{"formula": "bare TiN(100)", "case": "Mo(CO)6 adsorbed on a full inhibitor layer of HCOOH (bound by HCOOH → CHO2* + ½ H2; 5.6 per nm²), 1.78 nm² cell", "xc": "r²SCAN+rVV10", "remark": "its electronic state is in doubt", "shortest distance from the molecule's C to an inhibitor's H [angstrom]": 2.70, "precursor Mo height above the top non-hydrogen atom of the undisturbed layer [angstrom]": 3.9, "Bader net charge of the adsorbate [e]": -0.01}
{"formula": "clean W(110) surface", "case": "(cyclopentadienyl)tris(dimethylamido)hafnium adsorbed on a full inhibitor layer of butanethiol (bound by BuSH → C4H9S* + ½ H2; 6.1 per nm²), less one molecule per cell,, 1.48 nm² of surface per supercell", "xc": "r²SCAN+rVV10", "remark": "the reference layer relaxed to a lower form", "shortest distance from the molecule's C to an inhibitor's H [angstrom]": 2.63, "precursor Hf height above the top non-hydrogen atom of the undisturbed layer [angstrom]": 3.3, "Bader net charge of the adsorbate [e]": 0.01}